{"formula": "product complex of the gas-phase ligand exchange Cu(iPr-amd) + SiH2Cl2 → CuCl + SiH2ClN(C(CH3)(NCH(CH3)2))(CH(CH3)2)", "case": "singlet; iPr-amd: N,N'-diisopropylacetamidinate", "xc": "PW6B95-D3(BJ)//ωB97X-D3(BJ)", "remark": "not checked against measurements", "enthalpy at 298 K relative to the separated reactants [kJ/mol]": -206.9}
{"formula": "product complex of the gas-phase reaction CoCp(CO)2 + Si(NH2)4 → Co(NH2)(CO)2 + Si(NH2)3(cyclo[CHCHCHCHCH])", "case": "singlet; second reactant: a molecular model of an amino group; surface modeled: silicon nitride", "xc": "r2SCAN-D4//ωB97X-D3(BJ)", "remark": "not checked against measurements", "enthalpy at 298 K relative to the separated reactants [kJ/mol]": 135.8}
{"formula": "complexed product pair [Mo(NH₂)F₅···SiF(NH₂)₃] from the reaction of MoF₆ with Si(NH₂)₄ in the gas phase", "case": "singlet; second reactant: a molecular model of an amino group; surface modeled: silicon nitride", "xc": "PW6B95-D3(BJ)//ωB97X-D3(BJ)", "remark": "not checked against measurements", "enthalpy at 298 K relative to the separated reactants [kJ/mol]": -114.5}
{"formula": "product complex of the gas-phase ligand exchange TiBr4 + Al(N(CH3)2)3 → Ti(N(CH3)2)Br3 + Al(N(CH3)2)2Br", "case": "singlet", "xc": "PW6B95-D3(BJ)//ωB97X-D3(BJ)", "remark": "not checked against measurements", "enthalpy at 298 K relative to the separated reactants [kJ/mol]": -181.5}
{"formula": "reactant complex of the gas-phase abstraction Ru(cymene)(tmm) + H → Ru(cyclo[C(C(CH3)2)CHCHC(CH3)CHCH])(tmm) + H2", "case": "doublet; cymene: p-cymene, tmm: trimethylenemethane", "xc": "r2SCAN-D4//ωB97X-D3(BJ)", "remark": "not checked against measurements", "enthalpy at 298 K relative to the separated reactants [kJ/mol]": -0.7}
{"formula": "complexed product pair [MoCl₄···SiCl(OSiH₃)₃] from the reaction of MoCl₅ with Si(OSiH₃)₃ in the gas phase", "case": "triplet; second reactant: a molecular model of an E′ centre, which is a threefold Si with an unpaired electron; surface modeled: silica", "xc": "ωB97M-V//ωB97X-D3(BJ)", "remark": "not checked against measurements", "enthalpy at 298 K relative to the separated reactants [kJ/mol]": -384.0}
{"formula": "product complex of the gas-phase protolysis Ru(EtCp)2 + HI → Ru(EtCp)I + EtCpH", "case": "singlet; EtCpH: 1-ethylcyclopentadiene", "xc": "r2SCAN-D4//ωB97X-D3(BJ)", "remark": "not checked against measurements", "enthalpy at 298 K relative to the separated reactants [kJ/mol]": -6.4}
{"formula": "reactant complex (RC) of the protolysis MoOCl₃(g) + CH₃OH(g) → MoO(CH₃O)Cl₂(g) + HCl(g)", "case": "doublet", "xc": "PW6B95-D3(BJ)//ωB97X-D3(BJ)", "remark": "not checked against measurements", "enthalpy at 298 K relative to the separated reactants [kJ/mol]": -92.8}
{"formula": "reactant complex of the gas-phase reaction CoCp(CO) + cyclo[NHSiH2NHSiH2] → CoH(cyclo[NSiH2NHSiH2])Cp(CO)", "case": "triplet; second reactant: a molecular model of a silazane ring of two Si; surface modeled: silicon nitride", "xc": "r2SCAN-D4//ωB97X-D3(BJ)", "remark": "not checked against measurements; a structure keeps a stray imaginary mode", "enthalpy at 298 K relative to the separated reactants [kJ/mol]": -48.7}
{"formula": "reactant complex of the gas-phase oxidative addition Ir(EtCp) + H2O → IrH(EtCp)(OH)", "case": "triplet", "xc": "ωB97M-V//ωB97X-D3(BJ)", "remark": "not checked against measurements; strong spin-orbit coupling is left out", "enthalpy at 298 K relative to the separated reactants [kJ/mol]": -88.7}
{"formula": "reactant complex of the gas-phase oxidative addition Ir(Me-amd)(CO) + HCl → IrH(Me-amd)Cl(CO)", "case": "singlet; Me-amd: N,N'-dimethylacetamidinate", "xc": "PW6B95-D3(BJ)//ωB97X-D3(BJ)", "remark": "not checked against measurements", "enthalpy at 298 K relative to the separated reactants [kJ/mol]": -81.4}
{"formula": "intermediate species in the vapor-phase ligand exchange of ScCl₃ with AlI₃ producing ScCl₂I and AlClI₂", "case": "singlet, with both the old and the new bonds", "xc": "ωB97M-V//ωB97X-D3(BJ)", "remark": "not checked against measurements", "enthalpy at 298 K relative to the separated reactants [kJ/mol]": -148.9}
{"formula": "product complex (PC) for ZrF₄ + HCl → ZrClF₃ + HF (protolysis, gas phase)", "case": "singlet", "xc": "PBE0-D3(BJ)//ωB97X-D3(BJ)", "remark": "not checked against measurements", "enthalpy at 298 K relative to the separated reactants [kJ/mol]": -12.5}
{"formula": "intermediate species in the vapor-phase ligand exchange of InF₃ with Al(CH₃)₂Cl producing InClF₂ and Al(CH₃)₂F", "case": "singlet, with both the old and the new bonds", "xc": "PW6B95-D3(BJ)//ωB97X-D3(BJ)", "remark": "not checked against measurements", "enthalpy at 298 K relative to the separated reactants [kJ/mol]": -207.7}
{"formula": "pre-reaction complex in the gas-phase reaction of WCl₅ with cyclo[OSiH₂OSiH₂] to give W(OSiH₂OSiH₂Cl)Cl₄", "case": "doublet; second reactant: a molecular model of a siloxane ring of two Si; surface modeled: silica", "xc": "ωB97M-V//ωB97X-D3(BJ)", "remark": "not checked against measurements; strong spin-orbit coupling is left out", "enthalpy at 298 K relative to the separated reactants [kJ/mol]": -99.1}
{"formula": "the reactant complex of the gas-phase ligand exchange Pt(CH3)2(cod) + AlCl3 → Pt(CH3)(cod)Cl + Al(CH3)Cl2", "case": "singlet; cod: 1,5-cyclooctadiene", "xc": "ωB97M-V//ωB97X-D3(BJ)", "remark": "not checked against measurements", "enthalpy at 298 K relative to the separated reactants [kJ/mol]": -104.5}